Calculated properties

amorphous InGaZnO4, Zn atom (bonded to 6 O; 3.89 Å from the defect) at interstitial H (charge -1; as H on metal; nearest metals In at 1.8 Å, In at 2.0 Å, Ga at 2.7 Å, Zn at 2.7 Å and Zn at 3.0 Å)
functional: DFT-r2SCAN
remark: not checked against measurements; a learned potential made the glass; usually not the lowest form at this charge; includes a lasting rearrangement of the glass; without the cell's charged background, about 0.2 eV higher per unit of positive charge; with the core hole its sign may differ
initial-state Zn 1s binding energy relative to the average for zinc in the defect-free film: -0.19 eV
Zn 1s binding energy shift in the initial-state approximation, relative to the same atom without the defect: -0.07 eV